Task: estimate the MACE-MPA-0+D3(BJ) (machine-learned potential) result for Sb4S3Te3 (C2/m).
Answer: shear modulus (Hill average) 11.78 GPa, Young's modulus (Hill average) 31.03 GPa, Poisson's ratio (Hill average) 0.317, longitudinal speed of sound in a polycrystal 2.802 km/s, transverse speed of sound in a polycrystal 1.450 km/s and elastic Debye temperature 158.0 K

Task: estimate the hybrid DFT (HSE06) result for trigonal MgHgAsBr (P3m1).
Answer: calculated band gap 0.62 eV

Q: What does GFN1-xTB (tight binding) give for trigonal ordered Si$_{0.125}$Ge$_{0.875}$ (P3m1) (-4.5% [0001] uniaxial strain)?
A: The calculated band gap is 0.00 eV.

Q: What does GFN1-xTB (tight binding) give for monoclinic Al$_{5}$InGa$_{2}$P$_{2}$As$_{6}$ (Pm)?
A: The volume is 22.4 Å³ per atom.

Q: What does optB88-vdW give for cubic KSrZrNbO$_{6}$ (F-43m) (remark: without LO-TO splitting)?
A: The highest zone-center phonon is 859 cm⁻¹.

Task: estimate the PBEsol+D3 result for trigonal Al$_{4}$Te$_{2}$SeS (P3m1).
Answer: formation energy -0.50 eV per atom

Task: estimate the DFT (r2SCAN) result for orthorhombic LiNiRhO$_{4}$ (lithium nickel rhodium oxide) (Imma).
Answer: largest spin moment on one atom 1.000 μB

Q: What does DFT (PBEsol) give for orthorhombic Al$_{6}$P$_{5}$As (C222)?
A: The formation energy is -0.55 eV per atom.

Task: estimate the PW91 result for trigonal Sb$_{2}$PCl (P3m1) (remark: doubtful).
Answer: density of states within about 0.4 eV of the Fermi level 0.355 states/eV per atom

Q: What does DFT (PBEsol) give for TiNbAl6 (Cmmm) (-0.5% uniaxial strain along [100])?
A: The volume is 15.6 Å³ per atom.

Q: What does vdW-DF-cx give for Sc2GeSnO7 (Cm)?
A: The hole mass (harmonic mean over directions) is 4.243 m_e.

Task: estimate the DFT (PBEsol) result for a nanosheet of ordered MoS$_{1.5}$Se$_{0.5}$ (uniaxial ε = -1.5% along the shortest lattice translation) (remark: doubtful).
Answer: electron effective mass 0.62 electron masses